An O atom (bonded to C, and to Ga of the surface; O-C 1.25 Å, O-surface Ga 1.98 Å) of intact adsorbed Mo(CO)6 on adsorbate-free β-Ga2O3(010) (coverage 0.73 per nm²) was studied in HSE06 ΔSCF on r2SCAN+rVV10 geometries (remark: its lab check passed, but had no case like this; the surface is metastable, as it has a lower form), where its EB(O 1s) (adsorbate-free surface E_vac = 0, calibrated to one experimental line) equals 538.13 eV and its O 1s chemical shift referenced to the substrate's own O 1s line equals 1.84 eV.
A surface O atom (bonded to H and Hf, and to Zr of the adsorbate; 0.1 Å below the adsorbate-free surface's top heavy atom; one of 2 alike) beside the adsorbed product of the step O-H* + ZrCp(NMe2)3 → O-Zr(C5H5)(NMe2)2* + HNMe2 on hydroxyl-covered m-HfO2(-111) with terminal OH at 2.3/nm², bridging OH at 2.3/nm² and H2O at 2.3/nm² (coverage 0.76 per nm²) was studied in PBEsol ΔSCF on r2SCAN+rVV10 geometries (remark: its lab check passed, but had no case like this; the product may have lower forms), where its EB(O 1s) (adsorbate-free surface E_vac = 0, calibrated to one experimental line) equals 535.78 eV and its O 1s chemical shift referenced to the substrate's own O 1s line equals 0.90 eV.
Within PBEsol ΔSCF on r2SCAN+rVV10 geometries, an O atom (bonded to C; one of 6 alike) of intact adsorbed dicobalt hexacarbonyl tert-butylacetylene on bare Cu(111) slab (coverage 0.67 per nm²) (remark: its lab check passed, but had no case like this; partly dissociated, with a bond stretched by over 18%) is found to have a BE(O 1s) relative to the Fermi edge with single-line experimental calibration of 531.68 eV.
An O atom (in C5H3F6O2; bonded to C, and to Si of the surface; accepting an H bond from O) of reacted hexafluoroacetylacetone (enol) (turned into C5H3F6O2 (with H from the slab, on Si)) on Si(110), with one H on each top Si atom (coverage 0.80 per nm²) was studied in r2SCAN ΔSCF on r2SCAN+rVV10 geometries (remark: its lab check passed, but had no case like this; other products may be lower), where its EB(O 1s) (adsorbate-free surface E_vac = 0, calibrated to one experimental line) equals 536.87 eV.
Within PBEsol ΔSCF on r2SCAN+rVV10 geometries, a surface O atom (bonded to Y, and to Ti of the adsorbate; 0.8 Å above the adsorbate-free surface's top heavy atom) beside the adsorbed product of the step O-H* + TiCl4 → O-TiCl3* + HCl on hydroxylated bixbyite Y2O3(111), with 3.1 bridging OH per nm² (coverage 0.52 per nm²) (remark: its lab check passed, but had no case like this; the product may have lower forms) is found to have an EB(O 1s) (adsorbate-free surface E_vac = 0, calibrated to one experimental line) of 533.93 eV and an O 1s chemical shift referenced to the substrate's own O 1s line of 0.78 eV.
A surface O atom (bonded to Si, and to Ga of the adsorbate; 0.3 Å below the adsorbate-free surface's top heavy atom) beside the adsorbed product of the step O-GaCl2* + H → O-GaCl* + HCl (earlier: GaCl3 monomer binds at O-H and loses Cl as HCl) on hydroxylated α-cristobalite SiO2(101) (single silanols, 4.9 OH/nm²) (coverage 0.61 per nm²) was studied in PBEsol ΔSCF on r2SCAN+rVV10 geometries (remark: its lab check passed, but had no case like this; the product may have lower forms), where its EB(O 1s) (adsorbate-free surface E_vac = 0, calibrated to one experimental line) equals 536.81 eV and its O 1s chemical shift referenced to the substrate's own O 1s line equals -1.13 eV.
An O atom (bonded to C) of intact adsorbed CO on adsorbate-free β-Si3N4(10-10) (coverage 0.76 per nm²) was studied in HSE06 ΔSCF on r2SCAN+rVV10 geometries (remark: its lab check passed, but had no case like this; a bond of the surface opens; less sure, as electrons probably drifted into a level that the hole pulls down), where its EB(O 1s) (adsorbate-free surface E_vac = 0, calibrated to one experimental line) equals 537.27 eV.
An O atom (bonded to 1 B at 1.39 Å, 1 Si at 1.64 Å and 1 Mo at 2.38 Å; bonded to the added B; 2.3 Å into the amorphous SiO2 from the electrode's outer plane) at interstitial B (1.7 Å into the amorphous SiO2 from the electrode's outer plane) in a stack of Mo(110)/a-SiO2/Mo(110) (+1.8 O/nm²) was studied in r2SCAN ΔSCF (remark: atoms' shifts narrowly missed their lab check; one small model of the interface; the stack has a lower, rebuilt form; includes a wider rearrangement of the stack; the oxide's binding energies are probably too high), where its O 1s CEBE (zero at EF, scale calibrated to one measured line) equals 532.47 eV.
An O atom (in C5H7O2; bonded to C, and to 3 W of the surface) of the adsorbed product of the step Cu(acac)2 → Cu(acac)* + acac* on bare W(110) slab (coverage 0.88 per nm²) was studied in r2SCAN ΔSCF on r2SCAN+rVV10 geometries (remark: its lab check passed, but had no case like this; the product may have lower forms), where its BE(O 1s) relative to the Fermi edge with single-line experimental calibration equals 532.12 eV.
An O atom (bonded to 3 Hf at 1.95 to 2.21 Å; 3.3 Å from the defect's centre; 4.3 Å into the amorphous HfO2 from the electrode's outer plane) at Cl on O's site (2.4 Å into the amorphous HfO2 from the electrode's outer plane) in a stack of metal-insulator-metal stack of amorphous HfO2 and amorphous SiO2 with TiN(001) electrodes (oxygen excess of 1.7 nm⁻²) was studied in LAK ΔSCF on r2SCAN geometries (remark: atoms' shifts narrowly missed their lab check; one small model of the interface; the stack has a lower, rebuilt form; includes a wider rearrangement of the stack; the oxide's binding energies are probably too high), where its O 1s CEBE (zero at EF, scale calibrated to one measured line) equals 532.15 eV.
A surface O atom (bonded to H and Zn, and to Sn of the adsorbate; donating an H bond to O; 0.6 Å above the adsorbate-free surface's top heavy atom) beside the adsorbed product of the step O-H* + SnBr4 → O-SnBr3* + HBr on (0001) face of wurtzite-structure ZnO after hydroxylation, carrying 5.6 OH bridges per nm² (coverage 0.92 per nm²) was studied in r2SCAN ΔSCF on r2SCAN+rVV10 geometries (remark: its lab check passed, but had no case like this; the slab has an unscreened polarization field; the slab's own field lowers the top's lines by roughly 0.2 eV against the substrate's; the product may have lower forms), where its EB(O 1s) (adsorbate-free surface E_vac = 0, calibrated to one experimental line) equals 534.60 eV, its O 1s chemical shift referenced to the substrate's own O 1s line equals 1.33 eV and its initial-state O 1s chemical shift referenced to the substrate signal equals 0.73 eV.
An O atom (in C5MoO5; bonded to C; one of 3 alike) of the adsorbed product of the step Mo(CO)6 → Mo(CO)5* + CO* on bare Co(0001) slab (coverage 1.19 per nm²) was studied in PBEsol ΔSCF on r2SCAN+rVV10 geometries (remark: its lab check passed, but had no case like this; the product may have lower forms), where its BE(O 1s) relative to the Fermi edge with single-line experimental calibration equals 532.34 eV.
A surface O atom (bonded to H and 2 Ti; level with the adsorbate-free surface's top heavy atom) beside reacted HCOOH (split into CHO2 (on Ti) and H (on O)) on clean rutile TiO2(110) (coverage 0.87 per nm²) was studied in PBEsol ΔSCF on r2SCAN+rVV10 geometries (remark: other products may be lower), where its EB(O 1s) (adsorbate-free surface E_vac = 0, calibrated to one experimental line) equals 537.27 eV and its O 1s chemical shift referenced to the substrate's own O 1s line equals 1.15 eV.
Within r2SCAN ΔSCF on r2SCAN+rVV10 geometries, a surface O atom (bonded to 2 H and La; donating an H bond to O; 0.1 Å above the adsorbate-free surface's top heavy atom) beside intact adsorbed acetylacetone (enol) on hydroxyl-covered hexagonal La2O3(0001) bearing 10.0 OH groups per square nanometer (coverage 0.83 per nm²) (remark: its lab check passed, but had no case like this; one of several forms of this termination; the surface is metastable, as it has a lower form; at best metastable, as a reacted form is lower; a bond of the surface opens; a little less sure, as it converged slowly) is found to have an EB(O 1s) (adsorbate-free surface E_vac = 0, calibrated to one experimental line) of 536.96 eV.
A surface O atom (bonded to 2 Zr; accepting an H bond from N; 0.8 Å below the adsorbate-free surface's top heavy atom) beside reacted Hf(NMe2)4 (turned into C8H26HfN4 (with H2 from the slab, on O)) on hydroxylated monoclinic ZrO2(001), with 7.5 bridging OH per nm² (coverage 0.93 per nm²) was studied in HSE06 ΔSCF on r2SCAN+rVV10 geometries (remark: its lab check passed, but had no case like this; other products may be lower), where its EB(O 1s) (adsorbate-free surface E_vac = 0, calibrated to one experimental line) equals 534.18 eV and its O 1s chemical shift referenced to the substrate's own O 1s line equals -0.86 eV.
Within r2SCAN ΔSCF on r2SCAN+rVV10 geometries, a surface O atom (bonded to 4 Al; 2.6 Å below the adsorbate-free surface's top heavy atom; one of 2 alike) beside reacted GaMe3 (split into C2H6Ga (on O) and CH3 (on Al)) on pristine surface of amorphous Al2O3 (coverage 0.90 per nm²) (remark: its lab check passed, but had no case like this; one small patch, and a learned potential made the glass; other products may be lower) is found to have an EB(O 1s) (adsorbate-free surface E_vac = 0, calibrated to one experimental line) of 537.12 eV, an O 1s chemical shift referenced to the substrate's own O 1s line of 0.24 eV, an initial-state O 1s chemical shift referenced to the substrate signal of 0.45 eV and a final-state relaxation term in BE(O 1s) − BE(substrate O 1s) of -0.21 eV.
An O atom (bonded to O, and to As of the surface) of intact adsorbed O3 on bare GaAs(110) (coverage 0.74 per nm²) was studied in HSE06 ΔSCF on r2SCAN+rVV10 geometries (remark: its lab check passed, but had no case like this; at best metastable, as a reacted form is lower; a bond of the surface opens; less sure, as electrons probably drifted into a level that the hole pulls down), where its EB(O 1s) (adsorbate-free surface E_vac = 0, calibrated to one experimental line) equals 537.14 eV.
A surface O atom (bonded to Si, and to Ti of the adsorbate; level with the adsorbate-free surface's top heavy atom) beside the adsorbed product of the step O-H* + TiCl4 → O-TiCl3* + HCl on Si0.5Ge0.5(100) passivated with OH on the Si end and H on the Ge end of every dimer, switching sides from one dimer to the next in the row (coverage 0.82 per nm²) was studied in r2SCAN ΔSCF on r2SCAN+rVV10 geometries (remark: its lab check passed, but had no case like this; one random arrangement of the alloy; the product may have lower forms; less sure, as electrons probably drifted into a level that the hole pulls down), where its EB(O 1s) (adsorbate-free surface E_vac = 0, calibrated to one experimental line) equals 536.04 eV.
An O atom (in a molecule with no bond to the surface; bonded to C and Hf; O-C 1.39 Å, O-Hf 1.93 Å; one of 3 alike) of intact adsorbed Hf(OMe)4 on Ru(0001) with 1 ML of H in fcc sites (coverage 0.99 per nm²) was studied in RPBE ΔSCF on r2SCAN+rVV10 geometries (remark: its lab check passed, but had no case like this; the hole is probably overscreened in this small cell), where its BE(O 1s) relative to the Fermi edge with single-line experimental calibration equals 531.03 eV.
Within RPBE ΔSCF on r2SCAN+rVV10 geometries, a surface O atom (bonded to 3 Mo, and to W of the adsorbate; level with the adsorbate-free surface's top heavy atom; one of 2 alike) beside reacted WCl5 (split into Cl4W (on Mo and O) and Cl (on Mo)) on Mo(110) with one threefold-site O atom per two top-layer Mo atoms (2×1 periodicity) (coverage 0.89 per nm²) (remark: its lab check passed, but had no case like this; other products may be lower) is found to have a BE(O 1s) relative to the Fermi edge with single-line experimental calibration of 530.93 eV.
A surface O atom (bonded to H, and to Zr of the adsorbate; accepting an H bond from O, donating an H bond to O; 1.5 Å below the adsorbate-free surface's top heavy atom) beside the adsorbed product of the step O-H* + O-Zr(NMe2)3* → (O)2Zr(NMe2)2* + HNMe2 (earlier: Zr(NMe2)4 binds at O-H and loses NMe2 as HNMe2) on OH-terminated amorphous InGaZnO4 (6.9 OH nm⁻²) (coverage 0.86 per nm²) was studied in r2SCAN ΔSCF on r2SCAN+rVV10 geometries (remark: its lab check passed, but had no case like this; one small patch, and a learned potential made the glass; the surface is metastable, as it has a lower form; the product may have lower forms), where its EB(O 1s) (adsorbate-free surface E_vac = 0, calibrated to one experimental line) equals 535.15 eV, its O 1s chemical shift referenced to the substrate's own O 1s line equals 0.60 eV, its initial-state O 1s chemical shift referenced to the substrate signal equals -0.29 eV and its final-state relaxation term in BE(O 1s) − BE(substrate O 1s) equals 0.89 eV.
An O atom (in C5H7O; bonded to C, and to 3 Ti of the surface) of reacted acetylacetone (enol) (split into C5H7O (on Ti), O (on Ti) and H (on Ti)) on bare Ti(0001) (coverage 0.84 per nm²) was studied in r2SCAN ΔSCF on r2SCAN+rVV10 geometries (remark: its lab check passed, but had no case like this; other products may be lower), where its BE(O 1s) relative to the Fermi edge with single-line experimental calibration equals 531.63 eV.
Within HSE06 ΔSCF on r2SCAN+rVV10 geometries, a surface O atom (bonded to Cu, and to C and Al of the adsorbate; 1.2 Å above the adsorbate-free surface's top heavy atom) beside reacted AlEt3 (split into C4H10Al (on Cu and O) and C2H5O (with O from the slab, with no bond to the surface)) on bare Cu2O (111) substrate (coverage 0.81 per nm²) (remark: its lab check passed, but had no case like this; another termination may be more stable; the surface is metastable, as it has a lower form; other products may be lower) is found to have an EB(O 1s) (adsorbate-free surface E_vac = 0, calibrated to one experimental line) of 537.13 eV and an O 1s chemical shift referenced to the substrate's own O 1s line of 1.45 eV.
An added O atom (bonded to 2 Zr at 2.04 to 2.06 Å and 1 W at 2.07 Å; 1.9 Å into the orthorhombic Hf0.5Zr0.5O2 from the electrode's outer plane that the polarization points towards) at interstitial O (1.9 Å into the orthorhombic Hf0.5Zr0.5O2 from the electrode's outer plane that the polarization points towards) in a stack of orthorhombic Hf0.5Zr0.5O2 sandwiched between W(001) electrodes with 6.0 additional O atoms/nm² was studied in LAK ΔSCF on r2SCAN geometries (remark: atoms' shifts narrowly missed their lab check; one small model of the interface; the stack has a lower, rebuilt form; includes a wider rearrangement of the stack; the oxide's binding energies are probably too high), where its O 1s CEBE (zero at EF, scale calibrated to one measured line) equals 530.05 eV.
Within PBEsol ΔSCF on r2SCAN geometries, an O atom (bonded to 1 Mg at 2.06 Å and 3 Zr at 2.10 to 2.30 Å; bonded to the added Mg; 4.4 Å into the monoclinic ZrO2(010) from the electrode's outer plane) at Mg on Zr's site (3.2 Å into the monoclinic ZrO2(010) from the electrode's outer plane) in a stack of MIM structure with a monoclinic ZrO2(010) dielectric, TiN(001) electrodes and 5.5 × 10¹⁴ cm⁻² of excess O (remark: atoms' shifts narrowly missed their lab check; one small model of the interface; includes a wider rearrangement of the stack; the oxide's binding energies are probably too high) is found to have an O 1s CEBE (zero at EF, scale calibrated to one measured line) of 530.72 eV.
Within HSE06 ΔSCF on r2SCAN+rVV10 geometries, a surface O atom (bonded to H and Al, and to In of the adsorbate; accepting an H bond from N, donating an H bond to O; level with the adsorbate-free surface's top heavy atom) beside intact adsorbed InMe3 on AlN(10-10), with one OH on each top Al and one H on each top N (coverage 1.08 per nm²) (remark: its lab check passed, but had no case like this; the surface is metastable, as it has a lower form) is found to have an EB(O 1s) (adsorbate-free surface E_vac = 0, calibrated to one experimental line) of 536.42 eV.